Simulation summary

crystal	case	functional	remark	result
cation-deficient wurtzite ZnO with 2.08% of cation sites vacant to compensate Sn on 2.08% of cation sites	zero pressure, single Zn46SnO48 SQS realization, lowest switching path found with all atoms free to move independently, 48 f.u.	HSE06 on r2SCAN+rVV10 geometries	-	calculated band gap (at the transition state) 2.22 eV
monoclinic Hf0.5Zr0.5O2, space group P21/c, doped with erbium (6.25% of cation sites) and containing 1.56% compensating oxygen vacancies	lattice-matched to the polar phase's (001) plane under 0% biaxial strain, own minimum-energy orientation, cation disorder from a single Hf15Zr15Er2O63 SQS	DFT (LDA)	not checked against measurements; 4f levels left out	calculated band gap (counting any defect levels) 3.66 eV
polar orthorhombic (Pca21) HfO2 with Gd on 12.5% of the cation sites and F on 6.25% of the anion sites	stress-free, one quasi-random Hf28Gd4O60F4 cell	HSE06 on r2SCAN+rVV10 geometries	not checked against measurements; 4f levels left out	calculated band gap (counting any defect levels) 6.05 eV
monoclinic (P21/c) Hf0.5Zr0.5O2 with La on 6.25% of the cation sites and Cl on 3.12% of the anion sites	stress-free, one quasi-random Hf15Zr15La2O62Cl2 cell	hybrid DFT (HSE06)	not checked against measurements	calculated band gap (counting any defect levels) 5.29 eV
polar Pca2₁ HfO2 containing Ag on 6.25% of cation sites together with compensating O-site vacancies on 4.69% of O sites	stress-free, single Hf30Ag2O61 special quasirandom structure, collective polarization reversal through the nonpolar tetragonal intermediate	HSE06 on r2SCAN+rVV10 geometries	the tetragonal structure is no minimum here, so the path may pass by others	calculated band gap (at the transition state) 4.36 eV
an NbOI2-type monolayer of NbOBr2	at -1% biaxial strain, relaxed from a polar start	DFT (LDA)	not checked against measurements; it has no polar well	calculated band gap 0.69 eV
h-BN-like Al0.75Sc0.25N with 6.25% Si and 2.08% compensating vacancies on the cation sublattice, constrained to be planar	ε_xx = ε_yy = +3% referred to the wurtzite phase's (0001) plane, one SQS realization, Al32Sc12Si3N48	DFT (LDA)	the same calculation in HSE06 missed its lab check	calculated band gap (counting any defect levels) 1.76 eV
single WSe2 sheet placed on a single polar sheet of CuBiP2Se6	WSe2 (2×2) on the copper side of the polar monolayer (1×1), the latter strained to match and polarized toward the interface	HSE06 on r2SCAN+rVV10 geometries	not checked against measurements	calculated band gap 1.70 eV